compound  space group  system  functional  remark  result
Sn5Sb6  R-3m, rhombohedral  start: r²SCAN  G0W0 from r2SCAN  -  excited-electron lifetime at 2 eV from one-shot GW 9.5 fs; λ_IMFP of electrons at an energy of 2 eV (G0W0) 8.7 nm; quasihole lifetime at 2 eV from one-shot GW 8.1 fs; inelastic mean free path (IMFP) of 2 eV holes from G₀W₀ 7.2 nm; λ_IMFP of electrons at an energy of 5 eV (G0W0) 2.4 nm
TlAgS2  I-42d  -  r2SCANh  -  theoretical smallest direct gap 0.38 eV; crystallographic density Dx 6.11 g cm⁻³; energy relative to competing phases -5 meV/atom
Sc2H2S  P63/mmc  (10-10) surface, another cut  r²SCAN  -  surface formation energy 1.7 J m⁻²
Tb4CoFeAlCrO12  P-1  -  r2SCAN+rVV10  4f moments left out  site magnetic moment (max.) 3.85 μ_B; spontaneous magnetization 0.11 T; magnetic energy difference ΔE = E_other − EFM (lowest-energy other order) -18 meV per magnetic atom
Au2Be  I4/mmm  -  r²SCAN  -  shear elastic modulus 30 GPa; elastic modulus (E) 85 GPa
Li2Nb5Pd  P4/nmm  spin-orbit: if heavy  r2SCAN with the coupling to phonons  -  electronic heat capacity coefficient calculated with r2SCAN, after any correction for spin-orbit interaction 32.53 mJ/(mol K²)
ordered CsSn0.5Si1.5As3  C2/c, monoclinic  -  r²SCAN  -  shear elastic modulus 18 GPa; elastic modulus (E) 47 GPa
Bi2SF4  R-3m  -  Meep, on r2SCAN with the gap of HSE06  -  wire-grid polarisation extinction ratio for 193 nm light 14.4 dB; transmission of the wire grid at 193 nm 28 %
Pb3ZnO4  P213  -  r2SCAN with independent particles and HSE06's gap, where absorption reaches 1 per μm  -  threshold energy hν for an absorption coefficient of 1 per micron 3.05 eV
MgSn2S4  Fd-3m, cubic  -  r²SCAN  -  formation energy -0.7 eV per atom
BaY3(O2)F9  P-6m2  -  HSE  -  theoretical smallest direct gap 6.69 eV
ordered Sn0.5Si0.5Te  Cm, monoclinic  -  r²SCAN  -  magnetization M 0.0 Bohr magnetons per atom
LiBi2  I4/mmm  -  optB86b-vdW  -  cell volume per atom 26 Å³/atom
Cu2TiVMo2O12  P1, triclinic  -  r²SCAN  -  crystallographic density Dx 5.07 g cm⁻³; energy relative to competing phases 53 meV/atom; cohesive energy of the solid 5.52 eV per atom; density of states at the Fermi energy 0.14 per eV per atom
MnGeO4  P2/c, monoclinic  -  r²SCAN  without scattering by spins  κph,a (300 K, r2SCAN BTE) 28.48 W/mK; κL along b at room temperature (r2SCAN, phonon BTE) 28.62 W/mK; c-axis phonon thermal conductivity κph at room temperature (Boltzmann transport equation, r²SCAN meta-GGA) 31.90 W/mK; isotopically pure average lattice thermal conductivity at room temperature (r2SCAN, BTE) 30.37 W/mK; lattice thermal conductivity along the most conductive direction at room temperature (BTE, r2SCAN) 32.42 W/mK
NaTi2Cl9  P63/m, hexagonal  -  r2SCAN+U+rVV10  -  formation energy -1.8 eV per atom
TlPrTe2  R-3m, rhombohedral  (0001) surface plane, same orientation, cut at a different position  r2SCAN+rVV10  may be polar  surface formation energy 0.7 J m⁻²
CaGa2Si2As2  P-3m1, trigonal  -  r2SCAN+rVV10  -  crystallographic density Dx 4.19 g cm⁻³; energy relative to competing phases 12 meV/atom; cohesive energy of the solid 3.98 eV per atom
KCd2GaTe4  I-42m, tetragonal  -  HSE06+D3  -  formation energy -0.6 eV per atom
ScTiNi2  Fm-3m, cubic  -  r²SCAN  -  formation energy -0.4 eV per atom
sulvanite-type copper tantalum telluride  -  temperature: 600, bands: hse06, carriers: holes, doping: 19  AMSET without the carriers' screening of phonons (r2SCAN's bands fitted to HSE06's, with spin-orbit coupling)  -  S (AMSET, p = 10¹⁹ cm⁻³, T = 600 K) 366 μV/K
Mg2NiO3  P-3m1, trigonal  -  r2SCAN+U  the magnetic order is undecided  magnetization M 0.3 Bohr magnetons per atom
titanium diselenide  R-3m, rhombohedral  wavelength: 700, thickness: 10  r2SCAN+D4, for the best-conducting or the mean polarisation  -  ħω at interband Im ε = 1 (best-conducting or mean polarization) 0.41 eV
AlSiCN  Pmn21, orthorhombic  -  r²SCAN  -  crystallographic density Dx 3.24 g cm⁻³; energy relative to competing phases 54 meV/atom; cohesive energy of the solid 6.08 eV per atom
Al12W5N13  I-4m2, tetragonal  -  r2SCAN, from the optical spectrum  -  Drude plasma frequency 1.85 eV
infinite-layer CaCuO2  -  -  r2SCAN+U  -  MFP above which phonons contribute half of κL at room temperature from the Boltzmann transport equation with r²SCAN+U 9.6 nm; relative weight of four-phonon processes in the scattering of heat-conducting phonons at room temperature (r2SCAN+U Boltzmann transport) 15.0 %
K4ZnGa12P10  I-43m, cubic  temperature: 900, bands: hse06, carriers: electrons, doping: 19  r2SCAN's bands fitted to HSE06's (with spin-orbit coupling)  -  electronic band gap used (HSE06 hybrid functional, spin-orbit effects included) 1.53 eV
Zr2CN  C2/m, monoclinic  -  r2SCAN, from the optical spectrum  -  Drude plasma frequency 6.17 eV
Pb2BiCu3O7  Pmmm, orthorhombic  -  r²SCAN  -  magnetization M 0.0 Bohr magnetons per atom
LiBiSe2  Fd-3m  (110) surface  r2SCAN+rVV10  -  surface formation energy 0.5 J m⁻²
Sc4Mo5C9  P-6m2, hexagonal  spin-orbit: if heavy  r2SCAN with the coupling to phonons  -  electronic heat capacity coefficient calculated with r2SCAN, after any correction for spin-orbit interaction 69.24 mJ/(mol K²)
ordered WSe0.8S1.2  R3m, rhombohedral  temperature: 300  r2SCAN+D4  -  isotopically pure average lattice thermal conductivity at room temperature (r2SCAN, BTE) 123.91 W/mK; fractional four-phonon contribution to the inverse lifetime of heat-carrying phonons at room temperature from Boltzmann transport theory at the r2SCAN level 5.0 %; MFP below which phonons contribute 50% of κ_lat at room temperature (r²SCAN, BTE) 293.2 nm